First-principles data

| formula | symmetry | system | theory | remark | result |
|---|---|---|---|---|---|
| Ga-Zn-O in the amorphous phase (Ga:Zn at. ratio 1:5) | - | O atom (bonded to 1 Ga and 3 Zn; 2.99 Å from the defect) at interstitial H (charge -1; as H on metal; nearest metals Zn at 1.6 Å, Zn at 1.8 Å, Zn at 3.1 Å, Zn at 3.2 Å and Ga at 3.3 Å) | HSE06 on r2SCAN geometries | such values missed their lab check; a learned potential made the glass; usually not the lowest form at this charge | NQCC C_Q for ¹⁷O 2.76 MHz |
| V_SiH_2 complex near the SiO2/Si0.75Ge0.25(001) interface with the Si0.75Ge0.25 strained to Si | - | 3.5 angstroms inside the Si0.75Ge0.25 from interface 1 | HISS | one site in one model; a nearby site is lower; a lower state of another sort isn't counted; includes a wider rearrangement of the stack; not checked against measurements | E_pass (vs. H2 molecules, EF at Si0.75Ge0.25 midgap, exothermic if negative) -1.90 eV |
| SiH2Cl on Si-terminated tetragonal WSi2(112) with 16.9 preadsorbed F atoms per nm² | - | surface cell area 1.24 nm² | rev-vdW-DF2 | this method missed its lab check on clean surfaces; the surface itself rearranges; the layer rearranges into a lower form than its reference; the layer has a lower arrangement that the search missed; may include a further rebuilding of the surface | energy of formation from SiH4(g), HCl(g) and H2(g) -0.37 eV; weakening of adsorption relative to the clean surface (positive if weaker) 1.32 eV |
| Fe_i near the SiO2/Si(001) interface in model 2 | - | 1.5 Å into the Si from interface 1, bonded to 4 O at charge +2, bonded to 6 Si at charge -2 | TASK | one site in one model; includes a wider rearrangement of the stack; the defect moves or rebonds away from this site; a charge may be bound only by the small cell; its depth differs with its charge | defect level (+2/+1) above EV of silicon 0.00 eV |
| MoSi2 | I4/mmm | Ga migration by the vacancy mechanism, on Si's site, paired with a vacancy of Si | PBEsol on r2SCAN geometries | not checked against measurements; may not be converged with the cell's size | solute–vacancy binding energy (positive = attractive) -0.12 eV |
| the aqueous cleavage of the Ge-O bond of GeH3-OH by water | - | 3 further explicit waters, in pure water, associative path | r2SCAN-D4/SMD//B3LYP-D4 | this method missed its lab check | overall free-energy barrier ΔG‡ (25 °C, largest climb from the reactants or any earlier minimum) 83.2 kJ mol⁻¹; log10 of the reaction rate per bond in 1/s from the Eyring equation for pure water at 25 °C -1.8 |
| bare (10-10) face of beta-Si3N4 | - | surface Si atom (bonded to 3 N, and to N of the adsorbate; 0.4 Å above the adsorbate-free surface's top heavy atom) beside reacted aniline (split into C6H6N (on Si) and H (on N)), 0.76 nm⁻² coverage | r2SCAN+rVV10 | other products may be lower | shortest Si-N bond distance 1.69 Å; Si-N bond length (max) 1.72 Å; r(Si_surf–N_ads) 1.78 Å |
| HfSiO4 | I41/amd | Co on Hf's site, in its lowest form at each charge | hybrid DFT (HSE06) | not checked against measurements | relaxation volume of the defect with charge -1, electron chemical potential at the VBM -3.2 Å^3; relaxation volume of the defect with charge -1, electron chemical potential at the CBM -7.2 Å^3 |
| overall reaction Ti(N(CH3)2)4(g) + 2 SiH3N(CH3)2(g) → TiSi2(s) + 4 HN(CH3)2(g) + 2 CH3NCH2(g) + 2 H2(g) | - | - | ωB97M-V with measured sublimation enthalpies and rev-vdW-DF2's formation energy of the solid | this method missed its lab check | ΔH_rxn(298 K) 1.87 eV |
| polar Pca2₁ phase of Hf0.5Zr0.5O2 with 3.12 cat.% Sr and 6.25 cat.% Ta | - | stress-free, single Zr15Hf14Ta2SrO64 special quasirandom structure, lowest-barrier path found without constraints for polarization reversal in 32 formula units | HSE06 on r2SCAN+rVV10 geometries | not checked against measurements | polarization reversal barrier 44.0 meV per formula unit |
| hydrogen interstitial near the interface between orthorhombic Hf0.5Zr0.5O2(100) and amorphous Al2O3 | - | 0.2 Å into the orthorhombic Hf0.5Zr0.5O2 from interface 2, bonded to 1 O at charge +1, bonded to 1 Al at charge -1, Fermi level at the VBM of orthorhombic Hf0.5Zr0.5O2, against H2 molecules | HISS | one site in one model; the H stays a proton, with its electrons on the stack's own atoms; not checked against measurements | E^f (q = 0) 2.11 eV |
| amorphous In-Ga oxide (In:Ga = 3:1) | - | O atom (neighbours In at 2.03 Å (which has 4 O), In at 2.10 Å (6 O), In at 2.20 Å (5 O); 2.63 Å from the defect) at an O vacancy holding two H (charge 0; as two H on metals; the missing O was bonded to 3 In and 1 Ga; nearest metals Ga at 2.1 Å, In at 2.2 Å, In at 2.2 Å, In at 2.3 Å and In at 3.6 Å) | LAK on r2SCAN geometries | such values missed their lab check; a learned potential made the glass | NQCC C_Q for ¹⁷O 5.13 MHz; EFG asymmetry parameter η 0.59 |
| CO adlayer on the Rh(100) surface | - | surface cell area 1.16 nm² | rev-vdW-DF2 | - | work function for an areal density of 12.0 adsorbates per nm² 7.18 eV; average Bader charge per adsorbate at a coverage of 12.0 nm⁻² -0.16 e; work function for an areal density of 13.8 adsorbates per nm² 7.34 eV; average Bader charge per adsorbate at a coverage of 13.8 nm⁻² -0.15 e |
| h-BN | P63/mmc, #194 | complex formed by a substitutional Be impurity at the B site and a substitutional Al impurity at the B site, at the measured lattice, charge +1, spin 1, about C1 symmetry, nucleus: N with 1 B at 1.42 Å, 1 Be at 1.58 Å and 1 Al at 1.79 Å, with the most spin | DD-PBE0 on HSE06 geometries | - | ¹⁴N Fermi contact hyperfine constant 10.6 MHz; axial part b of the ¹⁴N hyperfine interaction (A∥ = a_iso + 2b) 17.6 MHz; CQ(¹⁴N) 5.08 MHz; ∫(ρ↑ − ρ↓) dV over the atom's Voronoi cell 0.713 electrons |
| sphalerite (ZnS) | - | interstitial Mg diffusion, path: the lowest for long-range travel, charge +2 | DFT (r2SCAN) | a rival form or path lies close; not checked against measurements | lowest principal value of the migration dipole tensor, P_saddle − ⟨P_ground⟩ with the ground state averaged over its orientations (positive when it dilates the lattice) -2.3 eV; intermediate principal value of the saddle-point elastic dipole tensor relative to the orientation-averaged ground state (positive = expansive) 3.1 eV; largest principal value of the saddle-point elastic dipole tensor relative to the orientationally averaged ground-state dipole tensor (positive for lattice expansion) 3.1 eV |
| bare hexagonal La2O3(0001) | - | Cl atom (bonded to Hf, and to 2 La of the surface) of intact adsorbed HfCl4, coverage 0.83 per nm² | r2SCAN on r2SCAN+rVV10 geometries | - | atoms-in-molecules (AIM) charge on Cl in the ground state -0.73 e |
| a-SiO2/β-Ga2O3(-201) | - | Ga atom (bonded to 4 O at 1.78 to 2.08 Å; 4.5 Å from the defect's centre; 1.2 Å into the β-Ga2O3 from the interface) at interstitial H (charge +1; 0.3 Å into the β-Ga2O3 from the interface) in a stack | PBEsol ΔSCF on HSE06 geometries | atoms' shifts narrowly missed their lab check; one small model of the interface; a lower structure may be missing | Ga 2p XPS binding-energy shift relative to the mean peak position in defect-free β-Ga2O3 0.75 eV; initial-state part of the Ga 2p shift (relative to the mean line inside the β-Ga2O3 without the defect) 0.79 eV; final-state (screening) part of the Ga 2p shift (relative to the mean line inside the β-Ga2O3 without the defect) -0.04 eV |
| clean GaAs(110) | - | surface Ga atom (bonded to 3 As, and to C of the adsorbate; 0.3 Å below the adsorbate-free surface's top heavy atom) beside intact adsorbed AlMe3, 0.74 nm⁻² coverage | r2SCAN+rVV10 | - | shortest Ga-As bond distance 2.46 Å; Ga-As bond length (max) 2.48 Å; r(Ga_surf–C_ads) 2.07 Å |
| bixbyite In2O3 | Ia-3, #206 | complex formed by a substitutional Zn impurity at the In site and a substitutional N impurity at the O site, charge -1, spin 1/2, on the In site with 6 O at a mean 2.19 Å, about C1 symmetry, nucleus: O with 1 Zn at 2.07 Å and 3 In at 2.18 to 2.24 Å, 2.92 Å from the atom with the most spin | r2SCAN on HSE06 geometries | - | ¹⁷O NQCC 1.74 MHz; ∫(ρ↑ − ρ↓) dV over the atom's Voronoi cell 0.029 electrons |
| W occupying an interfacial Si site in the coincidence-matched Si-terminated CoSi2(111)/N-terminated WC-type TaN(0001) heterostructure | - | on the most loosely packed Si site, 0.86 nm²/solute, 7:12 matched surface cells, rotated 10.9°, TaN strained by -2.2%/-2.2% | DFT (r2SCAN) | not checked against measurements; an idealized interface, with no sites tried inside the TaN; a lower structure may exist; the clean interface may be only metastable | segregation energy relative to a substitutional site in bulk CoSi2 (negative = favorable segregation) 0.28 eV |
| gaseous As(OEt) | - | name: ethoxoarsenic | G0W0@ωB97X-D3(BJ)//ωB97X-D3(BJ) | not checked against measurements | EB of occupied level 13 (numbered from the HOMO, degenerate levels grouped) 18.2 eV; EB of occupied level 14 (numbered from the HOMO, degenerate levels grouped) 19.3 eV; EB of occupied level 15 (numbered from the HOMO, degenerate levels grouped) 20.7 eV; EB of occupied level 16 (numbered from the HOMO, degenerate levels grouped) 20.8 eV; EB of occupied level 17 (numbered from the HOMO, degenerate levels grouped) 24.4 eV; EB of occupied level 18 (numbered from the HOMO, degenerate levels grouped) 31.0 eV |
| third TS of the aqueous TiF3-OTi(OH)3 + HF reaction (Ti-O bond-breaking pathway, cluster model of TiO2) | - | 3 further explicit waters, etchant at 1 mol/L, a path on which the metal first binds the new group; at this point: Ti-O breaks | B3LYP-D4/C-PCM | - | Ti–O distance to the leaving group 2.992 Å; unsigned wavenumber of the imaginary mode 87 cm^-1 |
| In-Zn-O in the amorphous phase (In:Zn at. ratio 1:2) | - | Zn atom (bonded to 3 O and 1 H; to 4 O without the defect; 1.83 Å from the defect) at an O vacancy holding one H (charge +1; as H on metal; the missing O was bonded to 4 Zn; nearest metals Zn at 1.9 Å, Zn at 1.9 Å, Zn at 2.0 Å, Zn at 2.5 Å and Zn at 3.5 Å) | HSE06 on r2SCAN geometries | such values missed their lab check; a learned potential made the glass | ⁶⁷Zn quadrupolar coupling constant C_Q -25.0 MHz |
| a Si vacancy near the interface of SiO2 on relaxed Si0.5Ge0.5(001) | - | 1.8 Å into the Si0.5Ge0.5 from interface 2, at a site bonded to 1 Ge + 1 O + 2 Si | DFT (r2SCAN) | one site in one model; the defect moves or rebonds away from this site; includes a wider rearrangement of the stack; not converged with the cell's size; the same calculation in HSE06 missed its lab check | effective electron correlation energy, U_eff, of the defect in charge state +1 0.21 eV; effective electron correlation energy, U_eff, of the defect in charge state 0 0.28 eV |
| CuAl2 | I4/mcm | free-standing 4.8 nm thick (110) film, 45 atomic layers, both faces Al-terminated and cut 1.35 Å above the next Al layer, 300 K, current along [1-1-1] | DFT (r2SCAN) | not checked against measurements | ballistic conductance per width G/W at -0.2 eV relative to the Fermi level 44.9 G₀/nm; ballistic conductance per width G/W at -0.1 eV relative to the Fermi level 45.7 G₀/nm; ballistic conductance per width G/W at +0.1 eV relative to the Fermi level 46.8 G₀/nm; ballistic conductance per width G/W at +0.2 eV relative to the Fermi level 46.4 G₀/nm |
| hydroxylated β-Ga2O3(010), with 5.8 terminal OH and 5.8 bridging OH per nm² | - | surface O atom (bonded to H and 2 Ga, and to Zr of the adsorbate; donating an H bond to O; 1.7 Å below the adsorbate-free surface's top heavy atom) beside the adsorbed product of the step O-H* + Zr(NMe2)4 → O-Zr(NMe2)3* + HNMe2, coverage 0.73 per nm² | r2SCAN ΔSCF on r2SCAN+rVV10 geometries | its lab check passed, but had no case like this; the product may have lower forms | EB(O 1s) (adsorbate-free surface E_vac = 0, calibrated to one experimental line) 537.28 eV; ΔEB(O 1s) relative to the substrate line 1.54 eV; initial-state O 1s chemical shift referenced to the substrate signal 1.06 eV; final-state (screening) contribution to the O 1s binding energy shift from the substrate line 0.48 eV |
| formation of [SiH3(BH3)]⁻ and Si(OH)4 from [Si(OH)3(SiH2BH3)]⁻ and H2O in aqueous solution | - | 1 M undissociated species in pure water, implicit solvent only | ωB97M-V/SMD//B3LYP-D4 | checked against only a few measurements | Gibbs free energy of reaction at 25 °C -125.7 kJ mol⁻¹; change in electronic energy on reaction -107.6 kJ mol⁻¹ |
| clean anatase TiO2(101) surface | - | ordered monolayer of the phosphonic acid C12H24F3O3P (R-PO(OH)2 → RPO3H* + H*, R = 12,12,12-trifluorododecyl, H* on a surface anion), molecular coverage 2.58 nm⁻², 1 per periodic cell | rev-vdW-DF2 | this kind of calculation missed its lab check; such tilts were far too large | θ_tilt of the chains (vs surface normal) 63 ° |
| the reactant complex of the gas-phase protolysis Si(OCH3)3(OH) + H2O → Si(OCH3)2(OH)2 + CH3OH | - | singlet | ωB97X-D3(BJ) | - | S − S(separated reactants) at 298 K and 1 bar -136.3 J/(mol K); net Hirshfeld charge on the first reactant moiety -0.03 e |
| C_Si near the interface of SiO2 on polar 4H-SiC faces, structure model 3 | - | Si-face (0001) 4H-SiC/SiO2 interface 1, 0.8 Å into the 4H-SiC, 3C+1O coordination | TASK | one site in one model; the same calculation in HSE06 missed its lab check | effective electron correlation energy, U_eff, of the defect in charge state 0 1.77 eV; effective electron correlation energy, U_eff, of the defect in charge state -1 1.20 eV |
| Al at the Si site near the SiO2-on-Al0.25Ga0.75N polar-face interfaces | - | 5.7 Å into the amorphous SiO2 from interface 2, the N face, (000-1), of Al0.25Ga0.75N against SiO2, at a site bonded to 4 O, Fermi level at the VBM of Al0.25Ga0.75N, against fcc Al and Si | HISS | one site in one model; includes a wider rearrangement of the stack; not converged with the cell's size; a hybrid's energy for a metal is a doubtful reference; not checked against measurements | E^f (q = +2) 0.64 eV |
| Al substituting for Si at the coincidence interface of Si-terminated CoSi2(111) with Ru(0001) | - | one solute atom per 0.86 nm², matched at 7:13 surface cells, rotated by 5.2°, Ru strained by 2% and 2% | DFT (r2SCAN) | this method missed its lab check; an idealized interface, with no sites tried inside the Ru; the conductor would break within itself first | solute-induced change in the work of separation per solute atom in the Rice-Wang model, solute on the Ru side after fracture (negative = embrittling) 1.49 eV; solute-induced change in work of separation, with the solute on the Ru side after fracture 0.28 J/m2 |